DFT results

Crystal; Symmetry; Case; Method; Remark; Result
a-Sc₂O₃; -; one H2 molecule, at one cell's bottleneck, in a ring of 4 Sc and 4 O atoms, centred 1.6 Å from the nearest atom of the undisturbed glass, closest contact H to O 1.69 Å; PBE0-D3(BJ) on r2SCAN+rVV10 geometries; "not checked against measurements; a learned potential made the glass; for the intact gas, which may also react with the glass; the top is approximate, as no saddle converged"; "overall permeation barrier along the optimal minimum-energy path (MEP) through the glass, referenced to the isolated gas species 1.37 eV; Ea for diffusion (highest transition state on the easiest route through the glass vs. the most stable site) 1.05 eV"
GaN(101̄0) with NH₂ and H coadsorbed one per site on all first-layer Ga and N atoms respectively; -; gain peak (mostly the N-H stretch of weakly hydrogen-bonded NH bonded to three Ga) in the infrared difference spectrum (after less before, reacting groups only, field normal to the surface, 20 cm-1 line width) of the step N-H* + SiMe3(NMe2) → N-SiMe3* + HNMe2, 1.0 nm² cell; r2SCAN+rVV10; the product may have lower forms; ν̃_harm 3400 cm⁻¹
bare wurtzite ZnO(10-10); -; reaction AlMe3 → AlMe2* + Me* (dissociative adsorption), 1.34 nm² cell; transition-state theory on HSE06-D3(BJ)//r2SCAN+rVV10; r2SCAN+rVV10 missed its lab check on barriers; "log10 of the surface reaction rate constant in s⁻¹, starting from the adsorbed state, at 100 °C -8.0; log10 of the surface reaction rate constant in s⁻¹, starting from the adsorbed state, at 200 °C -3.5; log10 of the surface reaction rate constant in s⁻¹, starting from the adsorbed state, at 300 °C -0.6; log10 of the surface reaction rate constant in s⁻¹, starting from the adsorbed state, at 400 °C 1.5"
N-decorated V_O near the interface between the (001) face of monoclinic HfO₂ and amorphous SiO₂; -; 1.5 Å into the monoclinic HfO2 from interface 1; HSE06; "one site in one model; the defect moves or rebonds away from this site"; "net spin magnetic moment in charge state +3 2 μB; N–O bond length, the shortest bond of the N atom, in charge state +3 1.263 Å; net atomic charge on the N atom from IAO population analysis, charge state +3 -0.07 e; largest atomic Hirshfeld spin population, on N, charge state +3 1.27 μB"
Si(OH)(NH₂)₃ + H₂O₂ → NH₃ + Si(OH)(NH₂)₂(OOH) (in water); -; undissociated molecules at 1 mol/L in pure water, no explicit solvent; ωB97M-V/SMD//B3LYP-D4; checked against only a few measurements; "G(products) − G(reactants) at 25 °C -32.5 kJ mol⁻¹; electronic reaction energy ΔE -32.3 kJ mol⁻¹"
MnCl₂(101̄4) facet; -; reaction Mn(OCH3)2* → Mn vacancy + Mn(OCH3)2(g) at a top Mn atom (originally bonded to 5 Cl), 1.58 nm² cell; HSE06-D3(BJ)//r2SCAN+rVV10; not checked against measurements; desorption energy of the volatile etch product 3.75 eV
zinc-blende indium monophosphide; -; Ta atom occupying an In lattice site, net spin 1 μB at charge +1 and 2 μB at charge 0; DD-r2SCAN; such values missed their lab check; "vertical emission energy for radiative capture of an electron by the defect in charge state +1 0.43 eV; vertical absorption energy for exciting an electron from the defect at charge 0 to the conduction band 0.69 eV; Eem^vert (h⁺ capture, initial q = 0) 0.79 eV; E_opt (vertical), hole photoionization to the valence band from charge +1 1.05 eV"
Zn2SnO4; P4122; Ni on Sn's site; HSE06; this method missed its lab check on levels; "ZPL position for hole capture by a center of charge -1 1.70 eV; structural relaxation energy after a defect of charge -1 captures a hole 1.03 eV; average phonon energy for hole capture in charge state -1 54 meV; lower limit of the Huang-Rhys parameter for hole capture at q = -1 19.0; classical barrier for nonradiative hole capture in charge state -1 0.11 eV; emission maximum assuming radiative hole capture by a center of charge -1 0.67 eV"